Formula; Symmetry; System; Method; Remark; Calculated VBM–CBM gap [eV]
KLiZnTe2; C2/m; (100) surface, 6.0 Å film; HSE12; -; 2.51
TbOCl; P4/nmm; (100) surface, 5.8 Å film; DFT-r2SCAN; doubtful: the cell isn't fully relaxed; 0.51